We ran r2SCAN on Ti2TaC3 (Pnma) and found that its elongation of the equilibrium shape is 1.01, its flatness of the equilibrium shape is 1, its mean surface energy of the equilibrium shape is 1.71 J/m², its formation energy of a 5 nm particle is -0.783 eV per atom and its sphericity of the equilibrium shape is 0.81. When the (130) face of In1 K1 Se3 Zn1 (Cmcm, orthorhombic) is calculated with r2SCAN, the surface energy is 0.25 J/m2. We ran r2SCAN+rVV10 on the (111) surface of SnGe (F-43m) and found that its surface energy is 1.15 J/m2. We ran HSEsol on SrHg7Zn24Se32 (Cm) and found that its calculated band gap with spin-orbit coupling is 1.56 eV, its density is 6.05 g/cm³ and its energy above competing phases is 26 meV/atom. We ran r2SCAN+rVV10 on the (101) surface of Rb3NbTe2Se2 (Pnma) and found that its surface energy is 0.27 J/m2. When Ge6 In1 Te8 (R3̄, rhombohedral) is calculated with optB88-vdW, the net moment is 0.00 μB/atom. We ran r2SCAN on the (331) surface of HfB12 (Fm-3m) and found that its surface energy is 2.80 J/m2. When Fe4Al3Si (I4/mmm) is calculated with r2SCAN, the density is 5.90 g/cm³, the energy above competing phases is 73 meV/atom, the cohesive energy is 4.45 eV/atom and the states at Fermi level is 0.67 per eV per atom. We ran r2SCAN on anti-CdI2-type Ta₂C (treated as non-magnetic) and found that its energy of formation is -0.69 eV/atom. In experiments on Ta2C (P-3m1), the formation enthalpy is -203 kJ/mol (298 K). When the (100) surface of NiSbSe (P213) is calculated with r2SCAN (remark: on (100), N next to Sb, H to Ni), the barrier to splitting adsorbed NH3 in r2SCAN is 1.77 eV, the barrier to splitting gaseous NH3 in r2SCAN is 1.20 eV, the energy of NH3's fragments side by side in r2SCAN is 0.70 eV and the transition-state energy for splitting NH3 in r2SCAN is 1.201 eV. We ran r2SCAN on Ni in an interstitial position (Niᵢ) in Ca2 O3 Sc1 (Immm, orthorhombic) (remark: with the framework broken) and found that its binding energy of one added Ni atom is -3.93 eV. When Au1 Pa2 Zn3 (Fmmm, orthorhombic) is calculated with r2SCAN, the energy of formation is -0.25 eV/atom. We ran r2SCAN on the (112) surface of LuAu2 (I4/mmm) and found that its surface energy is 1.30 J/m2. When the (100) face of C1 Pt2 Zr4 (Fd3̄m, cubic) is calculated with r2SCAN, the surface energy is 2.16 J/m2. When Al2 Ge1 N4 Zn1 (Pmn2₁, orthorhombic) is calculated with a calculation of effective masses (r2SCAN on HSE06's structure, without spin-orbit coupling), the density-of-states mass of the electrons is 0.27 mₑ, the density-of-states mass of the holes is 2.85 mₑ, the mean hole mass is 1.72 mₑ, the electrons' least distance to the next band, among the states near their edge is 2.06 eV, the electron mass in the lightest direction is 0.26 mₑ and the electron mass in the heaviest direction is 0.29 mₑ. We ran r2SCAN+rVV10 on the (001) face of Ba2 Si1 (Pnma, orthorhombic) and found that its ionization energy is 2.07 eV.